First-principles data

Calculations on HfNb4 (space group R-3m) (in the TiNb4 lattice) with HSE12 yield a calculated electronic band gap of 0.00 eV. With MACE-MPA-0 (machine-learned potential), we obtain for InGa3NSb3 (space group Cm) an E_form of 0.14 eV/atom. Calculations on HfGeN2O (space group I4mm) (in the HfZrN2O lattice) with r2SCAN meta-GGA yield an electronic DOS in a window of about ±0.2 eV centered on the Fermi energy of 0.060 states/eV per atom. Calculations on ScAl2B2N5 (space group Imm2) with DFT (PBEsol) yield an electron effective mass m* of 0.44 mₑ.